First-principles data

## silanol-terminated SiO2 (α-cristobalite, (101) face) with 4.9 single ≡Si–OH sites per nm², V atom (in C6H14O3V; bonded to 3 O, and to O of the surface) of the adsorbed product of the step O-H* + VO(OiPr)3 → O-VO(OiPr)2* + iPrOH, coverage 0.61 per nm²
r2SCAN+rVV10 results
remark: the product may have lower forms
shortest V–O bond: 1.59 Å
maximum V–O bond length: 1.77 Å
distance from adsorbate V to the bonded surface O atom: 1.77 Å
height above the topmost non-hydrogen atom of the adsorbate-free surface: 1.3 Å